Simulation summary

[PBE0-D3(BJ)//ωB97X-D3(BJ)] dissociative attachment reaction e⁻ + [CuH]2(g) → CuH⁻(g) + CuH(g) (remark: not checked against measurements): thermochemical threshold at 0 K = 0.79 eV
[B3LYP-D4/C-PCM with no outer waters] [Co(C2H8N2)(H2O)4]³⁺(aq), octahedral, singlet, ligand bound by 2 amine N; ligand, in any protonation state: ethylenediamine: bond length r(O-H) at the H bearing the most positive charge = 0.975 angstrom, vibrational ZPE = 587.9 kJ mol⁻¹, co-ordination number of the cobalt centre = 6
[r2SCAN with a full core hole] amorphous In-Ga-Zn oxide (In:Ga:Zn = 1:1:2), mean spectrum of 32 random O atoms, defect-free, 1 eV broadening, energy scale calibrated to ZnO's measured peak (remark: not checked against measurements; a learned potential made the glass): absorption cross-section at the only O K-edge peak = 0.93 Mb
[r²SCAN] low-density a-InGaZnO4 (ρ = 5.24 g/cm³), 10 non-hydroxyl O atoms (those within 4 Å of the defect) at interstitial H (charge +1; as a hydroxyl; nearest metals Ga at 2.4 Å, Ga at 2.5 Å, Zn at 2.9 Å, Zn at 3.1 Å and Ga at 3.2 Å) (remark: not checked against measurements; a learned potential made the glass; without the cell's charged background, about 0.2 eV higher per unit of positive charge): site-averaged initial-state O 1s CLBE shift relative to the same sites without the defect = 0.06 eV